Calculated properties

With r²SCAN+rVV10, we obtain for a shorted capacitor of wurtzite Al0.86B0.14N (0001) between Nb-ended NbN(111) electrodes (8 cation planes thick, ordered alloy with zigzag chains of the rarer cation, rock-salt NbN strained to fit the film, single domain, at the interface that the polarization points toward) (remark: not checked against measurements; an electrode reconstructed; an interface reacted; the film reconstructed here) a number of contacts from film Al to electrode Nb, normalized by interface area of 17.9 per nm², a shortest contact distance between film Al and electrode Nb atoms of 2.72 Å, an average Al(film)–Nb(electrode) contact distance of 2.94 Å, a number of contacts from film B to electrode Nb, normalized by interface area of 1.8 per nm², a shortest contact distance between film B and electrode Nb atoms of 2.98 Å and an average B(film)–Nb(electrode) contact distance of 2.98 Å.